Computed values

With HSE06, we obtain for tetragonal Ni1 Ru1 Sc2 (No. 123) a bulk modulus of 132 GPa. Calculations on α-NiMoO4 (C2/m) (+1.6% biaxial strain in the (100) plane) with SevenNet-l3i5 (machine-learned potential) yield a volume of 13 Å³ per atom. Calculations on rhombohedral Ca2 O6 Ta1 Zr1 (No. 146) with PBEsol yield a bulk modulus of 163 GPa. With PBEsol+U, we obtain for rhombohedral MnO (manganous oxide) (No. 166) ((0001) biaxial strain, ε∥ = -3.6%, ε⊥ = 0) a magnetic moment of 0.0 μB per atom.